Computed values

[DFT (r2SCAN)] CaAuF5 (P-1) (remark: doubtful): orientationally averaged effective hole mass (harmonic average) = 4.005 mₑ
[DFT (LDA)] ZrGeSb (P4/nmm, tetragonal), ε = +2% along [001], all other strain components zero: electronic density of states near the Fermi level (within about 0.2 eV) = 0.356 states/eV per atom, strain energy Es = 5.571 meV/atom, uniaxial stress (tension positive) = 4.214 GPa